Calculated properties

crystal  symmetry  functional  result
Tl2ZnS4  P21/m  r²SCAN+rVV10  formation energy -0.4 eV atom⁻¹
Al3Ge5Si2As2  P3m1  DFT-r2SCAN  total magnetic moment per atom 0.0 μB per atom
SrMn₂N₂  I4/mmm  DFT-r2SCAN  formation energy -0.6 eV atom⁻¹
3R-gallium selenide  -  a fit to the RPA's screening (on r²SCAN's bands)  range-separation parameter μ 1.20 Å⁻¹
HfRhPdGa  F-43m  DFT-r2SCAN  volume per atom 16 Å3/atom
ZnAl2Se4  Fd-3m  r²SCAN, of the electrons alone  refractive index n 2.655; birefringence 0.000
Nb₅Se₄  I4/m  r²SCAN+rVV10  volume per atom 19 Å3/atom
AgPb₂SeI₃  P3m1  PBE0  total magnetic moment per atom 0.0 μB per atom